Computed values

According to r²SCAN, NiPdIn4 (space group I4/mcm) has an imaginary part of the interband dielectric function at 0.5 eV of 83, an imaginary part of the interband dielectric function at 0.75 eV of 53, an imaginary part of the interband dielectric function at 1 eV of 37, an imaginary part of the interband dielectric function at 1.25 eV of 21, an imaginary part of the interband dielectric function at 1.5 eV of 15 and an imaginary part of the interband dielectric function at 2 eV of 14.
According to r²SCAN, Fr$_2$ZnF$_5$ (space group #123) has a distance to the convex hull of 0.0 meV/atom, a calculated density of 5.55 g/cc and a ΔH$_f$ (incl. SOC) of -2.502 eV atom⁻¹.